First-principles data

fourth transition state in the aqueous cleavage of the Si-O bond of SiF2-O in the ring SiF2O(SiH2O)3 (a cluster model of SiO2) by HF, 3 further explicit waters, etchant at 1 mol/L, associative path; at this point: Si-O breaks by ωB97M-V/SMD//B3LYP-D4 -> Si-O Wiberg bond order (bond to the leaving group) 0.04, intrinsic atomic orbital charge on the central Si 2.02 e, intrinsic atomic orbital charge on the leaving O -0.91 e
the first intermediate in the aqueous cleavage of the Si-O bond of SiF3-OSi(OH)2F (a cluster model of SiO2) by H3PO4, 3 further explicit waters, etchant at 1 mol/L, associative path; at this point: adduct by ωB97M-V/SMD//B3LYP-D4 -> Si-O Wiberg bond order (bond to the leaving group) 0.68, intrinsic atomic orbital charge on the central Si 2.04 e, intrinsic atomic orbital charge on the leaving O -1.03 e
third transition state in the aqueous cleavage of the Si-O bond of Si(OH)2-O in the ring Si(OH)2O(SiH2O)4 (a cluster model of SiO2) by water, 3 further explicit waters, in pure water, associative path; at this point: H transfer by ωB97M-V/SMD//B3LYP-D4 -> Si-O Wiberg bond order (bond to the leaving group) 0.41, intrinsic atomic orbital charge on the central Si 1.86 e, intrinsic atomic orbital charge on the leaving O -0.90 e
first intermediate in the aqueous cleavage of the Si-O bond of SiF2-O in the ring SiF2O(SiH2O)2 (a cluster model of strained SiO2) by F⁻, 3 further explicit waters, etchant at 1 mol/L, associative path; at this point: adduct by ωB97M-V/SMD//B3LYP-D4 -> Si-O Wiberg bond order (bond to the leaving group) 0.63, intrinsic atomic orbital charge on the central Si 1.99 e, intrinsic atomic orbital charge on the leaving O -1.01 e
first transition state in the aqueous cleavage of the Si-O bond of Si(OSiH3)2(OH)-OSiH3 (a cluster model of SiO2) by water (helped by H2PO4⁻), 3 further explicit waters, etchant at 1 mol/L, associative path; at this point: Si-O forms by ωB97M-V/SMD//B3LYP-D4 -> Si-O Wiberg bond order (bond to the leaving group) 0.67, intrinsic atomic orbital charge on the central Si 1.90 e, intrinsic atomic orbital charge on the leaving O -1.00 e, Si-O Wiberg bond order (forming bond) 0.21
first transition state in the aqueous cleavage of the Si-O bond of Si(OCH3)2(CH2OC(O)(CH2CH2CH3))-OCH3 by acid hydrolysis with H3O⁺, 3 further explicit waters, etchant at 1 mol/L, associative path; at this point: Si-O forms and H transfer by ωB97M-V/SMD//B3LYP-D4 -> Si-O Wiberg bond order (bond to the leaving group) 0.76, intrinsic atomic orbital charge on the central Si 1.75 e, intrinsic atomic orbital charge on the leaving O -0.75 e, Si-O Wiberg bond order (forming bond) 0.19
first intermediate for Si-O bond breaking with aqueous NH₂O⁻ as the etching species (SiO₂ represented by the Si(OSiH₃)₃-OH cluster), 3 further explicit waters, etchant at 1 mol/L, associative path; at this point: adduct by ωB97M-V/SMD//B3LYP-D4 -> Si-O Wiberg bond order (bond to the leaving group) 0.69, intrinsic atomic orbital charge on the central Si 1.84 e, intrinsic atomic orbital charge on the leaving O -0.91 e
second transition state in the aqueous cleavage of the Si-O bond of Si(CH3)2(OH)-OH (a cluster model of a low-k organosilicate) by HF, 3 further explicit waters, etchant at 1 mol/L, associative path; at this point: Si-O breaks and 2 H transfers by ωB97M-V/SMD//B3LYP-D4 -> Si-O Wiberg bond order (bond to the leaving group) 0.47, intrinsic atomic orbital charge on the central Si 1.71 e, intrinsic atomic orbital charge on the leaving O -0.87 e
first transition state in the aqueous cleavage of the Si-O bond of Si(CH2NH2)(OH)2-OSiH3 (a cluster model of a low-k film or a silane's monolayer) by water, 3 further explicit waters, in pure water, associative path; at this point: Si-O forms and H transfer by ωB97M-V/SMD//B3LYP-D4 -> Si-O Wiberg bond order (bond to the leaving group) 0.66, intrinsic atomic orbital charge on the central Si 1.80 e, intrinsic atomic orbital charge on the leaving O -1.03 e, Si-O Wiberg bond order (forming bond) 0.21
second transition state in the aqueous cleavage of the Si-O bond of Si(OCH3)2(CH2OC(O)(CH2CH2CH3))-OCH3 by OH⁻, 3 further explicit waters, etchant at 1 mol/L, associative path; at this point: Si-O breaks and H transfer by ωB97M-V/SMD//B3LYP-D4 -> Si-O Wiberg bond order (bond to the leaving group) 0.15, intrinsic atomic orbital charge on the central Si 1.76 e, intrinsic atomic orbital charge on the leaving O -0.73 e
intermediate in the aqueous cleavage of the Si-O bond of SiH(OH)2-OSiH3 (a cluster model of hydrogen silsesquioxane) by water, 3 further explicit waters, in pure water, associative path; at this point: adduct by ωB97M-V/SMD//B3LYP-D4 -> Si-O Wiberg bond order (bond to the leaving group) 0.47, intrinsic atomic orbital charge on the central Si 1.64 e, intrinsic atomic orbital charge on the leaving O -0.98 e
first transition state in the aqueous cleavage of the Si-O bond of SiH-O at a corner of the cage Si4O6, whose other corners bear H (a cluster model of hydrogen silsesquioxane) by HF, 3 further explicit waters, etchant at 1 mol/L, associative path; at this point: Si-F forms and H transfer by ωB97M-V/SMD//B3LYP-D4 -> Si-O Wiberg bond order (bond to the leaving group) 0.68, intrinsic atomic orbital charge on the central Si 1.62 e, intrinsic atomic orbital charge on the leaving O -1.00 e, Si-F Wiberg bond order (forming bond) 0.16